Computed values

r2SCAN gives Sr₂IrPt₃Sn₄ (space group P4̄m2) a Vzz(Ir) of -6.50 ×10²¹ V/m² and an Ir-site field-gradient asymmetry parameter of 0.00.